DFT results

| crystal | space group | case | functional | remark | result |
|---|---|---|---|---|---|
| α-cristobalite SiO2(101) with 4.9 single silanols per nm² | - | reaction O-Hf(OMe)3* → O-HfH(OMe)2* + H2C=O (β-hydride elimination; following O-H* + Hf(OMe)4 → O-Hf(OMe)3* + MeOH; the grafted Hf is bonded to one O and one OH of the surface), 1.63 nm² cell | rev-vdW-DF2//r2SCAN+rVV10 | not checked against measurements; the saddle may be that of another motion | forward activation energy 2.40 eV; ΔE‡_rev (adsorbed products) 0.13 eV; overall energy barrier including desorption (largest rise from any state to a later one) 2.91 eV |
| reaction Ru(acac)2(CO)2* + H* → Ru(acac)(CO)2* + Hacac* on Ru(0001) precovered with 5.0 H per nm² | - | 1.59 nm² cell, Hacac: acetylacetone (enol), acac: acetylacetonate | r2SCAN+rVV10//rev-vdW-DF2 | the same calculation in rev-vdW-DF2 missed its lab check on clean surfaces' barriers; the search may have missed a lower arrangement of the layer; only an estimate, as no saddle converged; the clean surface's cell may differ in width; the clean surface's value is doubtful | transition-state destabilisation relative to the clean surface, both energies referenced to the gas (positive = less stable) 0.60 eV |
| indium gallium zinc oxide (InGaZnO4) | P2/m, monoclinic | nitrogen in an interstitial position, Ga and Zn ordered in rows, charge +2, spin 1/2, about Cs symmetry, nucleus: In with 6 O at 2.11 to 2.23 Å, 4.46 Å from the atom with the most spin, mean of 2 alike | HSE06 | the isotropic part lacks core polarization | Fermi contact hyperfine parameter a of ¹¹⁵In 4.05 MHz; ¹¹⁵In anisotropic HF coupling A_aniso (A∥ = A_iso + 2A_aniso) 0.50 MHz |
| the reaction MoHF4* → MoF4* + H* on Mo(110) | - | - | r2SCAN+rVV10//rev-vdW-DF2 | this method puts whole depositions too far uphill | ΔrE for separately adsorbed species -0.64 eV |
| elemental silicon (Si) | Fd-3m, cubic | interstitial Ni at the 90° Shockley partial, Burgers vector 1/6⟨112⟩, line along ⟨110⟩, glide plane (111), core structure: glide set, with the double-period reconstruction, one defect per 15.4 Å of line | HSE06 on r2SCAN geometries | the same calculation in r2SCAN missed its lab check | segregation energy to the dislocation with EF at VBM + 0.09 eV, sign chosen so that positive means attraction 0.58 eV; segregation energy to the dislocation with EF at VBM + 0.97 eV, sign chosen so that positive means attraction 0.58 eV |
| gaseous vinyltrimethylsilane (SiMe3(vinyl)) | - | C atom (bonded to 3 H and Si; one of 3 alike), gas phase, single molecule | r2SCAN ΔSCF on r2SCAN+rVV10 geometries | - | C 1s core-electron binding energy (CEBE) relative to vacuum after calibration to a single measured line 289.73 eV; ΔEB(C 1s) relative to C bound to 4 H in CH4(g) -1.11 eV; C 1s XPS shift due to initial-state effects, relative to C with 4 bonded H neighbors in CH4 vapor -0.18 eV; screening term in ΔEB(C 1s) relative to C bound to 4 H in CH4(g) -0.93 eV |
| a free-standing (011) film of 8 cation layers cut from polar orthorhombic (Pca21) HfO2 | - | polar axis c, with 3 × (O replaced by NH) on each face per 37 Å² cell | HSE06 on r2SCAN+rVV10 geometries | not checked against measurements; sensitive to the arrangement of H; the k-mesh can miss a band edge | ionization potential of the positively poled surface 4.33 eV; ionization potential (IP) of the negative polar face 5.71 eV; EA (positive polar face) 0.86 eV; E_vac − E_CBM at the negative polar face 2.25 eV; calculated band-gap energy (counting any surface states) 3.46 eV |
| amorphous Al2O3 with 7.2 OH per nm² | - | trimethylaluminium adsorbed on a full inhibitor layer of aniline (bound by aniline + OH* → C6H6N* + H2O; 4.5 per nm²), less one molecule per cell,, 1.11 nm² cell, gas at 10 Pa | transition-state theory on ωB97M-V//r2SCAN+rVV10 | not checked against measurements; one patch of a glass that a learned potential made; the slab has a lower form; with estimated vibrations | log10 of the equilibrium fractional coverage of the molecular (non-dissociated) precursor state at 250 °C, ignoring its reactions -1.9 |
| gas-phase dissociation c-C4H2F4 → C4H2F3 (SMILES F[C]1C=CC1(F)F) + F | - | parent molecule: 3,3,4,4-tetrafluorocyclobutene | CCSD(T)//ωB97X-D3(BJ) | not checked against measurements | BDE at 0 K 4.92 eV |